At the HSE level, Al on Hf's site next to a vacancy of O in HfZrO4 (space group Pc) (polar orthorhombic phase, Hf and Zr in alternate (001) planes, charge 0, spin 1/2, on the O site with 2 Hf and 2 Zr at a mean 2.19 Å, about C1 symmetry, nucleus: O with 2 Hf at 2.14 to 2.21 Å and 2 Zr at 2.14 to 2.26 Å, 2.21 Å from the atom with the most spin) shows a local p-channel spin population (PAW-sphere projection) of 0.011 electrons.

At the r2SCAN + transition-state theory level, O-vacancy defect in a-In-Ga-Zn-O of metal composition In:Ga:Zn = 2:3:1 (atomic) (N = 174 atoms, sample 3) (remark: a learned potential made the glass; not checked against measurements) shows a log10 of the defect diffusion coefficient in cm²/s for charge state +2 at 100 °C of -20.6, a log10 of the defect diffusion coefficient in cm²/s for charge state +2 at 200 °C of -16.8, a log10 of the defect diffusion coefficient in cm²/s for charge state +2 at 300 °C of -14.3 and a log10 of the defect diffusion coefficient in cm²/s for charge state +2 at 400 °C of -12.6.

According to ωB97M-V/SMD//B3LYP-D4, the aqueous cleavage of the Si-O bond of Si(CH3)2(OH)-OSi(OH)3 (a cluster model of a low-k organosilicate) by OH⁻ (3 further explicit waters, etchant at 1 mol/L, associative path) (remark: this method missed its lab check) has an effective activation Gibbs energy at 25 °C (maximum rise above the lowest preceding minimum, reactants included) of 77.1 kJ mol⁻¹, a decadic logarithm of the Eyring–Polanyi rate per bond in s⁻¹ at 25 °C with etchant at 1 mol dm⁻³ of -0.7 and a log10 of the dilute-limit bimolecular TST rate constant per bond in M⁻¹ s⁻¹ at 25 °C of 3.6.

At the LAK on r2SCAN geometries level, an O atom (bonded to 2 In, 1 Ga and 1 Zn; 3.39 Å from the defect) at an O vacancy holding one H (charge +1; as H on metal; the missing O was bonded to 2 In and 1 Ga; nearest metals In at 2.0 Å, In at 2.2 Å, Ga at 2.9 Å, Ga at 3.1 Å and Zn at 3.2 Å) in InGaZnO4 in a low-density amorphous state at 5.53 g/cm³ (remark: such values missed their lab check; a learned potential made the glass) shows a ¹⁷O quadrupolar coupling constant C_Q of 2.81 MHz.

According to r²SCAN, O vacancy with added H near the amorphous HfO2/amorphous InGaZn4O7 interface (at a depth of 0.9 Å in amorphous InGaZn4O7 from interface 2) (remark: one site in one model; the passivant doesn't stay bonded at the defect; a nearby site is lower; a lower state of another sort isn't counted; includes a wider rearrangement of the stack; not checked against measurements) has a H dissociation energy to interstitial H 5.8 Å into a-InGaZn4O7, E_F at mid-gap of a-InGaZn4O7 of 1.66 eV and an E_b (positive if bound) vs. interstitial H 5.8 Å into amorphous InGaZn4O7, E_F at the conduction band minimum of amorphous InGaZn4O7 of 1.22 eV.

At the optB88-vdW//rev-vdW-DF2 level, Al(CH3CH(CH2)CH3)2(ad) + CoCl2(ad) → Al(CH3CH(CH2)CH3)2Cl(ad) + CoCl(ad) on CoAl(110) (Al/Co-terminated) (remark: the same calculation in rev-vdW-DF2 missed its lab check; the program warned about an electronic state; the barrier may be too low, as DFT didn't follow the whole path) shows an E_TS − E_IS, with the reactants adsorbed separately as the initial state of 0.36 eV.

According to r²SCAN, interstitial Ti in beta-Ga2O3 (space group C2/m) (in the lowest form on its migration path) (remark: a rival form or path lies close; not checked against measurements) has a V_rel (q = +4, E_F = VBM) of 14.5 Å³ and a defect relaxation volume in charge state +4 at E_F = E_CBM of 43.3 Å³.

According to r²SCAN, Si3Ge (P-4m2) doped with boron to 3.8×10²⁰ cm⁻³ (3.12% of the germanium sites) (ordered alloy, periodically repeated neutral dopants, lattice constants fixed at the undoped r2SCAN values) (remark: the same calculation in HSE06 missed its lab check) has a relative SOC shift of the hole optical mass in the pristine crystal under equivalent rigid-band hole doping of 8 %.

At the r²SCAN level, Ag migration by the vacancy mechanism in TiN (space group Fm-3m) (on N's site, paired with a vacancy of N) shows a local magnetic moment on Ag in the most stable configuration of 0.0 μB, a defect relaxation volume in the ground state of 14.9 Å³, a shortest Ag-Ti distance in the lowest-energy state of 2.38 angstrom and a shortest Ag-N distance in the lowest-energy state of 2.99 angstrom.

According to r2SCAN on r2SCAN+rVV10 geometries, a surface O atom (bonded to H and Al, and to Al of the adsorbate; level with the adsorbate-free surface's top heavy atom) beside intact adsorbed AlMe2(OiPr) on amorphous Al2O3 with 7.2 OH per nm² (coverage 0.90 per nm²) (remark: one small patch, and a learned potential made the glass; the surface is metastable, as it has a lower form; a bond of the surface opens) has a ground-state Bader charge of O of -1.48 e and a q_Bader(O) with the core hole (hole charge included) of -1.04 e.

At the r2SCAN+rVV10//rev-vdW-DF2 level, CCH2OH(ads) → CCHOH(ads) + H(ads) on the Ir(111) surface (remark: not checked against measurements) shows a ΔE_rxn (species adsorbed separately) of -0.35 eV.

At the r2SCAN-D4//ωB97X-D3(BJ) level, the reaction Pt(C2H4)(CO)3(g) + e⁻ → Pt(C2H4)(CO)2(g) + CO⁺(g) + 2e⁻ (remark: not checked against measurements) shows a thermodynamic threshold energy at 0 K of 14.23 eV.

At the GGA-PBEsol level, substitutional Zn (Rh site) at the 1/2⟨110⟩ dislocation of 60° character in cubic Rh (space group Fm-3m) (1/2⟨110⟩(111) slip system, dislocation line along ⟨110⟩, one defect every 8.0 Å along the dislocation) shows a nearest-neighbor distance of Zn in the bulk of 2.67 angstrom and a q_Löwdin(Zn), bulk of 1.01 e.

According to RPBE, the θ-CuAl2 (112)[1-10] symmetric tilt grain boundary with Al replacing Cu (solute coverage 1.21 atoms/nm²) (remark: not checked against measurements; may include another fault beside the boundary; a lower structure may exist) has a ΔE_seg, most stable site, referenced to the like site in bulk CuAl2 (negative for binding) of -0.12 eV.

At the RPBE on r2SCAN+rVV10 geometries level, a shorted capacitor of wurtzite Al0.75Sc0.25N (0001) between N-ended ZrN(111) electrodes (8 cation planes thick, ordered alloy with zigzag chains of the rarer cation, rock-salt ZrN strained to fit the film, single domain) (remark: the same calculation in r2SCAN+rVV10 missed its lab check; an electrode reconstructed; an interface reacted; includes any change in the interface's bonding) shows a switching-induced shift of the electron injection barrier (P away from minus toward the electrode) of 0.52 eV.

At the HSE level, Sn_{Y} in cubic Y2O3 (site 8a, first coordination shell 6 × O, average site–O distance 2.28 Å) shows a shortest Sn–O separation, defect charge +1 of 2.12 angstrom, an off-center distance of the Sn dopant, charge state +1 of 0.00 angstrom, a shortest Sn–O separation, defect charge -3 of 2.38 angstrom and an off-center distance of the Sn dopant, charge state -3 of 0.75 angstrom.

At the transition-state theory on optB88-vdW//r2SCAN+rVV10 level, the reaction BuPO3H2 → O2P(OH)Bu* + H* (by O-H scission; BuPO3H2 = butylphosphonic acid) on bare Co(0001) surface (lateral cell area 1.47 nm², under 10 Pa of gas) (remark: r2SCAN+rVV10 missed its lab check on sticking probabilities) shows an Arrhenius activation energy of the reaction from the adsorbed state at 250 °C of 0.21 eV, a decadic logarithm of the rate coefficient in s⁻¹ for reaction out of the adsorbed state at 250 °C of 11.2, a log10 of the reverse rate constant in s⁻¹ at 250 °C of 3.6 and a lg of the reactive collision probability at the surface at 250 °C of 0.0.

According to PBEsol on r2SCAN+rVV10 geometries, anatase TiO2 with 2 Ga for Ti and 2 Cl for O in 8 formula units (lowest arrangement found, stress-free, space group P21, the ideal anatase cell's axes a ≤ b) (remark: not checked against measurements; the anatase cell is probably only metastable) has an average Born effective charge of Ti along the a axis of 6.04 e, a mean Born effective charge Z*_bb of Ti of 6.04 e, a ⟨Z*_cc⟩ of Ti of 4.74 e, an average Born effective charge of Ga along the a axis of 3.21 e, a mean Born effective charge Z*_bb of Ga of 3.21 e and a ⟨Z*_cc⟩ of Ga of 3.66 e.

According to GGA-PBEsol, C diffusion along the coincidence interface of Rh(111) with Al-terminated α-Al2O3(0001) (surface cell ratio 3:1, misorientation 30°, ε1 = -2.2% and ε2 = -2.2% in Al2O3) (remark: the same calculation in r2SCAN missed its lab check; an idealized interface; the cell's two interfaces act on each other across the thin layer) has a diffusion activation energy along [-101], including any defect formation of 1.45 eV, a diffusion activation energy along [1-21], including any defect formation of 1.45 eV, an activation energy difference relative to bulk diffusion, along the easiest direction of -0.37 eV and a ΔQ + E_seg for the direction of lowest activation energy, with ΔQ = Q_gb − Q_bulk of -0.19 eV.

According to r2SCAN+rVV10, the reaction H* + Cl* → HCl(g) (recombinative desorption) at the two atoms of one dimer (Ge-H and Sn-Cl) on otherwise H-covered Ge(001)-2×1 (2.56 nm² cell) has a ZPE correction to E_a of -0.07 eV and a zero-point energy correction to the reaction energy to the separated products of -0.05 eV.

At the (RPA+rSE)@PBEsol//r2SCAN+rVV10 level, the reaction O(surface) + 2 HCl(g) → 2 Cl(surface) + H2O(g) on initially bare (110)-oriented rutile SnO2 after replacement of 3.1 × 10¹⁴ O atoms/cm² with 2 Cl per atom removed (surface area of 1.29 nm² per cell) (remark: not checked against measurements; sensitive to the slab's thickness) shows a cumulative average reaction energy up to this coverage, starting from zero of -1.70 eV.

According to r²SCAN, an O atom (bonded to 2 In and 1 Ga; to 2 In, 1 Ga and 1 Zn without the defect; 2.26 Å from the defect) at an O vacancy holding two H (charge +2; as one H on metal and a hydroxyl; the missing O was bonded to 2 In, 1 Ga and 1 Zn; nearest metals Zn at 1.9 Å, In at 2.2 Å, Ga at 2.4 Å, In at 2.6 Å and Zn at 3.2 Å) in amorphous oxide with a metal composition of In:Ga:Zn = 2:1:2 (remark: such values missed their lab check; a learned potential made the glass) has a ¹⁷O quadrupolar coupling constant C_Q of 4.82 MHz and an electric-field-gradient (EFG) asymmetry η of 0.48.

At the transition-state theory on CCSD(T)//PBE0-D3(BJ) level, the gas-phase reaction TiCl4 + NH3 → TiCl3(NH2) + HCl (remark: not checked against measurements; the barrier from the reactants' complex may be much higher) shows a log10 of the rate per molecule in s⁻¹ at a co-reactant partial pressure of 100 Pa and 200 °C of -6.0, a log10 of the rate per molecule in s⁻¹ at a co-reactant partial pressure of 100 Pa and 300 °C of -4.3 and a log10 of the rate per molecule in s⁻¹ at a co-reactant partial pressure of 100 Pa and 400 °C of -3.2.

At the r2SCAN with a full core hole level, an O atom (neighbours Ga at 1.78 Å (which has 4 O), In at 2.05 Å (5 O)) in amorphous oxide with a metal composition of In:Ga:Zn = 4:2:3 (melt-quench model no. 4, without defects, 1 eV smearing, energy calibration from the experimental ZnO peak position) (remark: such values missed their lab check; a learned potential made the glass) shows an O K-edge absorption onset at a cross section of 0.25 Mb of 530.97 eV, an O K-edge XAS centroid (528–548 eV) of 538.25 eV, an energy position of peak 1 of 3 in the O K-edge X-ray absorption near-edge structure of 533.7 eV, an O K-edge XAS peak position (peak 2 of 3) of 537.0 eV and a hν at O K-edge XAS peak 3 of 3 of 545.1 eV.

At the r²SCAN level, La/Mo co-doped tetragonal HfO2 (P42/nmc) with 6.25% La and 3.12% Mo on the cation sites (fully relaxed, single Hf29La2MoO64 SQS) (remark: not checked against measurements; the tetragonal cell is distorted, and is tetragonal only on average) shows a calculated band gap E_g (counting any defect levels) of 2.63 eV.

At the r²SCAN level, the N_{i}-H_{i} associate in monoclinic HfO2 (space group P2_1/c) (charge state 0) (remark: such values missed their lab check) shows an initial-state O 1s core-level shift (CLS, binding-energy scale) from pristine bulk for one atom in the shell 2.8 Å from the defect center, higher in value of the shell's 2 site classes of 0.01 eV, an O 1s XPS binding energy shift from the pristine host (initial-state approximation, one atom 2.9 Å away from the defect center) of -0.20 eV, an O 1s XPS binding energy shift from the pristine host (initial-state approximation, one atom 4.3 Å away from the defect center) of 0.13 eV, an O 1s XPS binding energy shift from the pristine host (initial-state approximation, one atom 4.6 Å away from the defect center) of 0.14 eV and an O 1s XPS binding energy shift from the pristine host (initial-state approximation, one atom 5.3 Å away from the defect center) of -0.11 eV.

At the HSE06 ΔSCF on r2SCAN+rVV10 geometries level, a Hf atom (in HfI3; bonded to 3 I, and to 3 N of the surface) of reacted HfI4 (split into HfI3 (on N) and I (on Si)) on amorphous Si3N4 with 4.3 NH2 and 4.3 NH per nm² (coverage 0.86 per nm²) (remark: not checked against measurements; one small patch, and a learned potential made the glass; the surface is metastable, as it has a lower form; other products may be lower; less sure for a transition metal in a compound) shows a Hf 4f7/2 core-level shift with respect to Hf bound to 4 I atoms in gaseous HfI4 of -2.99 eV.

At the scalar-relativistic r2SCAN level, a pair of neutral V and Sr atoms in vacuum (lowest-energy state found, separate α and β spatial orbitals) shows a N↑ − N↓ at 0.6 Å separation of 1, a N↑ − N↓ at 0.7 Å separation of 1, a N↑ − N↓ at 0.8 Å separation of 1, a N↑ − N↓ at 0.9 Å separation of 1, a N↑ − N↓ at 1 Å separation of 3 and a N↑ − N↓ at 1.1 Å separation of 3.

At the HSE06 on r2SCAN geometries level, an In atom (bonded to 6 O; 3.88 Å from the defect) at interstitial H (charge -1; as a hydroxyl; nearest metals Zn at 2.6 Å, In at 2.6 Å, Zn at 3.0 Å, In at 3.0 Å and In at 3.2 Å) in amorphous oxide with a metal composition of In:Ga:Zn = 5:1:3 (remark: such values missed their lab check, which had only other elements; a learned potential made the glass; it may ionize in a larger cell; metals trap two of the electrons, and in HSE06 such forms are almost never as stable as charge +1; includes a lasting rearrangement of the glass) shows a ¹¹⁵In NMR quadrupolar coupling parameter C_Q of -240 MHz.

At the ωB97M-V//ωB97X-D3(BJ) level, gaseous Ir(EtCp)(CO) (name: carbonyl(ethylcyclopentadienyl)iridium) (remark: a ground state's spin is unsure) shows a C 2p component of the MO emptied upon vertical ionization of 34 %, an Ir 5d component of the MO emptied upon vertical ionization of 32 %, an Ir 6s component of the MO emptied upon vertical ionization of 26 %, a contribution from outside the free atoms' occupied shells to the orbital emptied by vertical ionisation of 4 % and an rms radius of the hole orbital for vertical ionization of 1.9 angstrom.

According to B2GP-PLYP-D3(BJ)//ωB97X-D3(BJ), the gas-phase DEA channel GeH2(thf) + e⁻ → GeH(thf)⁻ (weakly bound fragment complex) + H (thf: tetrahydrofuran) (remark: not checked against measurements) has a thermodynamic threshold energy at 0 K of 2.28 eV.

At the RPBE//rev-vdW-DF2 level, the reaction TiBr4(g) + 9/2 SiH2Cl2(g) → TiSi(s) + 3 SiHCl3(g) + 1/2 SiBr2(g) + 3/2 H2(g) + 3 HBr(g) (remark: this method missed its lab check, putting depositions too far uphill) shows an electronic energy of reaction of 3.19 eV, a Gibbs free energy change at 200 °C for gaseous reactants and products each at 1 bar of 1.77 eV, a Gibbs free energy change at 300 °C for gaseous reactants and products each at 1 bar of 1.51 eV and a Gibbs free energy change at 400 °C for gaseous reactants and products each at 1 bar of 1.25 eV.